orthorhombic Sr3Zn3In (001) surface [#63], terminated by a half layer of SrZn, with Sr beneath
functional: r²SCAN
average surface stress (f_xx + f_yy)/2 (positive in tension): 0.0 N/m

rhombohedral MgMn(CO3)2 (01-12) surface [#148], terminated by a half layer of C2O2, with 2 O beneath
functional: r2SCAN+U
average surface stress (f_xx + f_yy)/2 (positive in tension): 1.0 N/m

tetragonal ZrTa2N (001) surface [#129], ZrN-terminated, with Ta beneath
functional: r²SCAN
average surface stress (f_xx + f_yy)/2 (positive in tension): 5.2 N/m

orthorhombic Sr2Pd2Al (010) surface [#43], terminated by a half layer of Al, with Sr beneath
functional: r²SCAN
average surface stress (f_xx + f_yy)/2 (positive in tension): 1.0 N/m

orthorhombic HfTi2Mn (001) surface [#71], Ti-terminated, with HfMn beneath
functional: r²SCAN
average surface stress (f_xx + f_yy)/2 (positive in tension): 1.0 N/m

Ti3P-type Ta3Si (001) surface, Ta-terminated, with Ta and TaSi beneath
functional: r²SCAN
average surface stress (f_xx + f_yy)/2 (positive in tension): 1.9 N/m

Ga2S3 [R-3m], (0001) surface, ending in S over Ga
functional: r2SCAN+rVV10
average surface stress (f_xx + f_yy)/2 (positive in tension): 0.1 N/m

orthorhombic AuSnIrS3 (011) surface [#63], S-terminated, with S and SnS beneath
functional: r²SCAN
average surface stress (f_xx + f_yy)/2 (positive in tension): 0.4 N/m

triclinic La4Zr3O12 (010) surface [#2], O-terminated, with ZrO beneath
functional: r²SCAN
average surface stress (f_xx + f_yy)/2 (positive in tension): -0.9 N/m

B2 YRh (100) surface [#221], terminated by a half layer of Rh, with Y beneath
functional: r²SCAN
average surface stress (f_xx + f_yy)/2 (positive in tension): -1.0 N/m

rhombohedral ordered Sr0.5Ca0.5Te (10-14) surface [#166], SrCaTe2-terminated, with SrCaTe2 beneath
functional: r2SCAN+rVV10
average surface stress (f_xx + f_yy)/2 (positive in tension): 0.7 N/m

tetragonal Sr10Bi4O3 (101) surface [#139], terminated by a half layer of SrO, with Sr, SrO and Sr beneath
functional: r2SCAN+rVV10
average surface stress (f_xx + f_yy)/2 (positive in tension): 1.3 N/m

rhombohedral LiErSe2 (0001) surface [#166], terminated by a half layer of Li, with Se beneath
functional: r²SCAN
remark: 4f levels left out
average surface stress (f_xx + f_yy)/2 (positive in tension): -0.4 N/m

delafossite CuRhO2 [R-3m], (10-11) surface, ending in half a plane of Cu over O
functional: r²SCAN
average surface stress (f_xx + f_yy)/2 (positive in tension): 0.8 N/m

rhombohedral RbHoSe2 (0001) surface [#166], terminated by a half layer of Rb, with Se beneath
functional: r2SCAN+rVV10
remark: The ionisation energy lies outside the usual range, so it may be wrong
average surface stress (f_xx + f_yy)/2 (positive in tension): 0.0 N/m

SrAl2Si2 [P-3m1], (0001) surface, ending in half a plane of Sr over Si
functional: r²SCAN
average surface stress (f_xx + f_yy)/2 (positive in tension): 0.3 N/m

tetragonal RuAl2 (001) surface [#139], Al-terminated, with Ru beneath
functional: r²SCAN
average surface stress (f_xx + f_yy)/2 (positive in tension): 2.6 N/m

orthorhombic Fe2B7 (100) surface [#55], FeB3-terminated, with 2 B beneath
functional: r²SCAN
average surface stress (f_xx + f_yy)/2 (positive in tension): 2.7 N/m

La3Ga2Sn3 [Cmcm], (110) surface, ending in Sn over La
functional: r²SCAN
average surface stress (f_xx + f_yy)/2 (positive in tension): 0.0 N/m

tetragonal YAgSe2 (110) surface [#113], terminated by a half layer of Ag, with Se beneath
functional: r²SCAN
average surface stress (f_xx + f_yy)/2 (positive in tension): -0.1 N/m

tetragonal Rb3MnH5 (110) surface [#140], terminated by a half layer of Rb2H2, with Rb beneath
functional: r²SCAN
average surface stress (f_xx + f_yy)/2 (positive in tension): -0.1 N/m

tetragonal ScRh2Ge (112) surface [#139], ScRh2Ge-terminated, with ScRh2Ge beneath
functional: r²SCAN
average surface stress (f_xx + f_yy)/2 (positive in tension): 2.5 N/m

HgCd5O6 [C2/m], (11-1) surface, ending in O over 2 Cd
functional: r²SCAN
average surface stress (f_xx + f_yy)/2 (positive in tension): 0.4 N/m

BaCa2Se3 [P-3m1], (10-12) surface, ending in BaCa2Se3 over BaCa2Se3
functional: r2SCAN+rVV10
average surface stress (f_xx + f_yy)/2 (positive in tension): 0.9 N/m

tetragonal Sc4TiN4 (110) surface [#87], terminated by a half layer of Ti, with ScN beneath
functional: r²SCAN
average surface stress (f_xx + f_yy)/2 (positive in tension): 0.3 N/m

tetragonal BaAu2S2 (103) surface [#141], terminated by a half layer of Au, with S beneath
functional: r2SCAN+rVV10
average surface stress (f_xx + f_yy)/2 (positive in tension): 0.4 N/m

Sc2CrC3 [Pbam], (131) surface, ending in C over CrC2
functional: r²SCAN
average surface stress (f_xx + f_yy)/2 (positive in tension): -0.3 N/m

orthorhombic C4H7InO5 (010) surface [#63], terminated by 2 H (out of C2H2), with 2 C (out of C2H2), 4 H, H, 2 C, 4 O, O, 2 H (out of C2H2), 2 In, 2 C (out of C2H2) and 4 H beneath
functional: r2SCAN+rVV10
average surface stress (f_xx + f_yy)/2 (positive in tension): 0.0 N/m

rhombohedral Fe7Co (11-20) surface [#166], Fe7Co-terminated, with Fe7Co beneath
functional: r²SCAN
average surface stress (f_xx + f_yy)/2 (positive in tension): 2.0 N/m

monoclinic AgAsSeS (010) surface [#6], terminated by a half layer of AsS, with AgSe beneath
functional: r²SCAN
average surface stress (f_xx + f_yy)/2 (positive in tension): -0.1 N/m

Ni3PdSi4 [P21/m], (001) surface, ending in Si over Ni
functional: r²SCAN
average surface stress (f_xx + f_yy)/2 (positive in tension): 0.6 N/m

Mg2GaSbN4 [Pmn21], (110) surface, ending in GaN over MgN
functional: r²SCAN
average surface stress (f_xx + f_yy)/2 (positive in tension): -0.3 N/m